compound & system & theory & remark & common logarithm of the rate coefficient in s⁻¹ for reaction from the adsorbed state at T = 300 °C & common logarithm of the rate coefficient in s⁻¹ for reaction from the adsorbed state at T = 400 °C \\
\hline
low-cristobalite SiO$_{2}$(101) carrying 4.9 single (Q³) SiOH groups per 100 Å² & reaction O-GeH3* + H2O → O-GeH2(OH)* + H2 (co-reactant's ligand exchange; following O-H* + Ge2H6 → O-GeH3* + GeH4; the grafted Ge is bonded to one O of the surface; GeH3 = germyl), 1.63 nm² surface cell & transition-state theory on RPBE//r²SCAN+rVV10 & r2SCAN+rVV10 missed its lab check on barriers & -5.0 & -2.8 \\